DFT results

strontium scandium gallium oxide (Sr$_2$ScGaO$_5$) (space group Cm) by PBEsol0 => calculated largest spacing between adjacent energy levels near the Fermi level 5.063 eV, calculated electronic gap between occupied and empty levels 5.063 eV
hafnium vanadium tin sulfide (HfV$_2$SnS$_8$) (space group Pm), free-standing 2D crystal, 2 layers thick by rVV10 => cleavage energy E$_{cl}$ 0.4 J/m^2